## amorphous Al2O3 with a surface OH density of 7.2 nm⁻², band of the O-H stretch of weakly hydrogen-bonded OH bonded to Al (one mode per cell) at the reacting site after the step O-H* + HfCl4 → O-HfCl3* + HCl, computational cell 1.1 nm² in area
r2SCAN+rVV10 results
remark: one small patch, and a learned potential made the glass; other bonds also changed, which the equation doesn't show; the product may have lower forms
bond length averaged over the stretching bonds: 0.959 Å
Cartesian spring constant between the bonded atoms along the internuclear axis: 51.0 eV/Å²
H···O hydrogen-bond length: 2.32 Å

## alpha-cristobalite SiO2 (101) surface carrying 4.9 × 10¹⁴ NH2/cm², band of the antisymmetric Hf-Cl stretch of Cl bonded to Hf (mixed with the symmetric Hf-N stretch of NH2 bonded to Hf and Si; one mode per cell) at the reacting site after the step N-H* + HfCl4 → N-HfCl3* + HCl, computational cell 1.6 nm² in area
r2SCAN+rVV10 results
remark: one of several forms of this termination; the product may have lower forms
bond length averaged over the stretching bonds: 2.415 Å
Cartesian spring constant between the bonded atoms along the internuclear axis: 8.7 eV/Å²

## clean (110) surface of molybdenum, band of the C-C stretch of CH3 bonded to C (mixed with the rock of CH3 bonded to C; the 2nd highest in wavenumber of 3 such; one mode per cell) at the reacting site after the step SiH3(NiPr2) → SiH3* + NiPr2*, computational cell 1.1 nm² in area
rev-vdW-DF2 results
remark: the product may have lower forms
bond length averaged over the stretching bonds: 1.532 Å

## NH2/NH-terminated β-Si3N4(0001) (6.0 NH2 nm⁻², 6.0 NH nm⁻²), band of the N-C stretch of CH3 bonded to N (mixed with the N-C stretch of CH2 bonded to C and N; C-C stretch of CH3 bonded to C; the highest in wavenumber of 3 such; one mode per cell) at the reacting site after the step N-H* + Hf(NEtMe)4 → N-Hf(NEtMe)3* + HNEtMe, computational cell 1.5 nm² in area
rev-vdW-DF2 results
remark: the product may have lower forms
bond length averaged over the stretching bonds: 1.456 Å

## hydroxylated monoclinic HfO2(-111) slab carrying 2.3 bridging and 2.3 terminal OH groups per square nanometer, band of the Hf-O stretch of OH bonded to two Hf (mixed with the bend of OH bonded to two Hf; antisymmetric Hf-O stretch of O bonded to four Hf; the lower in wavenumber of 2 such; one mode per cell) at the reacting site before the step O-H* + O-Hf(OH)3* → (O)2Hf(OH)2* + H2O (earlier: HfCl4 binds at O-H and loses Cl as HCl, then H2O replaces the grafted group's Cl with OH, releasing HCl (three times)), computational cell 1.3 nm² in area
GGA-PBEsol results
bond length averaged over the stretching bonds: 2.172 Å

## clean (110) surface of tungsten, band of the Mo-O stretch of O bonded to Mo and two W (mixed with the symmetric W-O stretch of O bonded to Mo and two W; one mode per cell) at the reacting site after the step MoO2Cl2 → MoO2Cl* + Cl*, computational cell 1.1 nm² in area
rev-vdW-DF2 results
remark: the product may have lower forms
bond length averaged over the stretching bonds: 1.961 Å

## clean Si(111)-2×2 with adatoms, band of the symmetric As-H stretch of AsH2 bonded to Si (one mode per cell) at the reacting site after the step AsH3(g) → AsH2* + H* (at an adatom and the nearest rest atom (bare Si and bare Si)), 1.5 nm² cell
r2SCAN+rVV10 results
remark: the product may have lower forms
bond length averaged over the stretching bonds: 1.521 Å
Cartesian spring constant between the bonded atoms along the internuclear axis: 16.8 eV/Å²

## zinc-blende ZnS(110) with 1 ML of H2S (one per surface Zn), one-third dissociated into SH and H, band of the S-H stretch of hydrogen-bonded SH2 bonded to Zn (the higher in wavenumber of 2 such; one mode per cell) at the reacting site after the step S-H* + SiMe3(NMe2) → S-SiMe3* + HNMe2, computational cell 1.2 nm² in area
rev-vdW-DF2 results
remark: the product may have lower forms
bond length averaged over the stretching bonds: 1.403 Å

## clean (110) surface of tantalum, band of the C-C stretch of CH bonded to two C and Ru (mixed with the bend of CH bonded to two C and Ru; the higher in wavenumber of 2 such; 2 modes per cell) at the reacting site after the step RuCp2 → Ru(C5H5)* + C5H5*, computational cell 1.2 nm² in area
GGA-PBEsol results
remark: the product may have lower forms
bond length averaged over the stretching bonds: 1.427 Å

## O-capped TiN(111), 1 ML O at next-layer N sites, H on one O in three, band of the O-H stretch of hydrogen-bonded OH bonded to three Ti (the lower in wavenumber of 2 such; one mode per cell) at the reacting site after the step O-H* + MoO2Cl2 → O-MoO2Cl* + HCl, computational cell 0.9 nm² in area
GGA-PBEsol results
remark: an idealized termination; the product may have lower forms
bond length averaged over the stretching bonds: 1.001 Å

## clean (111) surface of aluminum, band of the C-C stretch of CH bonded to two C (the 2nd highest in wavenumber of 4 such; 2 modes per cell) at the reacting site after the step RuCp2 → Ru(C5H5)* + C5H5*, computational cell 1.1 nm² in area
r2SCAN+rVV10 results
remark: the product may have lower forms
bond length averaged over the stretching bonds: 1.418 Å
Cartesian spring constant between the bonded atoms along the internuclear axis: 27.9 eV/Å²
participation of the named motion in the band: 73 %

## clean (0001) surface of ruthenium, band of the antisymmetric C-H stretch of CH3 bonded to Al (2 modes per cell) at the reacting site after the step AlMe2(OiPr) → AlMe(OiPr)* + Me*, computational cell 1.0 nm² in area
GGA-PBEsol results
remark: the product may have lower forms
bond length averaged over the stretching bonds: 1.104 Å

## amorphous InGaZnO4 with a surface OH density of 6.9 nm⁻², band of the O-H stretch of OH bonded to Ga and Mo (one mode per cell) at the reacting site before the step O-MoO2Cl* + H2O → O-MoO2(OH)* + HCl (earlier: MoO2Cl2 binds at O-H and loses Cl as HCl), computational cell 1.2 nm² in area
rev-vdW-DF2 results
remark: one small patch, and a learned potential made the glass
bond length averaged over the stretching bonds: 0.973 Å

## anatase TiO2(101), bare, band of the Mo-O stretch of O bonded to Mo and two Ti (one mode per cell) at the reacting site before the step MoO2Cl* → MoO2* + Cl* (earlier: MoO2Cl2 dissociates at its bond to Cl), computational cell 1.2 nm² in area
rev-vdW-DF2 results
bond length averaged over the stretching bonds: 1.827 Å

## bare Cu(111), band of the C-O stretch of CO bonded to three Cu (one mode per cell) at the reacting site after the step Mo(CO)6 → Mo(CO)5* + CO*, 0.9 nm² cell
GGA-PBEsol results
remark: the product may have lower forms
bond length averaged over the stretching bonds: 1.174 Å

## hydrogen-terminated Si0.5Ge0.5(100) (2×1 reconstruction, one hydrogen atom at each end of every dimer), band of the Ge-H stretch of GeH bonded to three Si (one mode per cell) at the reacting site before the step Si-H* + Hf(NEtMe)4 → Si-Hf(NEtMe)3* + HNEtMe, computational cell 1.2 nm² in area
r2SCAN+rVV10 results
remark: one random arrangement of the alloy
bond length averaged over the stretching bonds: 1.539 Å
Cartesian spring constant between the bonded atoms along the internuclear axis: 15.0 eV/Å²

## clean (111) surface of iridium, band of the Al-Cl stretch of Cl bonded to Al (one mode per cell) at the reacting site after the step AlCl3 → AlCl2* + Cl*, computational cell 1.0 nm² in area
rev-vdW-DF2 results
remark: the product may have lower forms
bond length averaged over the stretching bonds: 2.105 Å

## bare Co(0001), band of the Mo-O stretch of O bonded to two Co and Mo (one mode per cell) at the reacting site after the step MoO2Cl2 → MoO2Cl* + Cl*, 0.8 nm² cell
rev-vdW-DF2 results
remark: the product may have lower forms
bond length averaged over the stretching bonds: 1.843 Å

## (OH + H)/AlN(10-10) at full coverage (one OH atop each surface Al, one H atop each surface N), band of the C-H stretch of CH3 bonded to N (mixed with the antisymmetric C-H stretch of CH3 bonded to N; the 2nd highest in wavenumber of 3 such; one mode per cell) at the reacting site after the step O-H* + Hf(NMe2)4 → O-Hf(NMe2)3* + HNMe2, computational cell 0.9 nm² in area
r2SCAN+rVV10 results
remark: the product may have lower forms
bond length averaged over the stretching bonds: 1.102 Å

## 4H-SiC(0001) surface with each topmost Si atom terminated by one OH group, band of the Si-O stretch of OH bonded to Si (the higher in wavenumber of 2 such; one mode per cell) at the reacting site after the step O-H* + Hf(NMe2)4 → O-Hf(NMe2)3* + HNMe2, computational cell 1.0 nm² in area
rev-vdW-DF2 results
remark: an idealized termination; the product may have lower forms
bond length averaged over the stretching bonds: 1.645 Å

## bare Ge(100), with buckled dimers (p(2×2)), band of the Ge-O stretch of O bonded to Ge and Mo (one mode per cell) at the reacting site before the step MoO2Cl* → MoO2* + Cl* (earlier: MoO2Cl2 dissociates at its bond to Cl), 1.3 nm² cell
rev-vdW-DF2 results
bond length averaged over the stretching bonds: 1.927 Å

## hydroxylated monoclinic ZrO2(001), with 7.5 bridging OH per nm², band of the antisymmetric Zr-O stretch of O bonded to Hf and two Zr (mixed with the skeletal bend at Hf bonded to three Cl and three O; one mode per cell) at the reacting site after the step O-H* + HfCl4 → O-HfCl3* + HCl, 1.1 nm² cell
GGA-PBEsol results
remark: the product may have lower forms
bond length averaged over the stretching bonds: 2.058 Å